PBEsol gives the (110) surface of MgNi2Sb (Fm-3m) (no spin) a workfunction of 4.1 eV.

HSE06 predicts that TbCsSe4 (P4/nbm, #125) (remark: 4f levels left out) has a calculated band-gap energy of 1.3 eV.